Formula & Space group & Method & Remark & Result \\
\hline
RbOsF6 & R-3m & MACE-MPA-0 (machine-learned potential) & - & Hill shear modulus 6.13 GPa; modulus of elasticity (Hill average) 14.07 GPa; second-order elastic constant C11 35.28 GPa; second-order elastic constant C12 13.48 GPa; second-order elastic constant C13 -0.32 GPa; second-order elastic constant C33 2.64 GPa \\
BeZn3TeS3 & R3m & GAM & without LO-TO splitting & highest optical phonon frequency at Γ 463 cm⁻¹ \\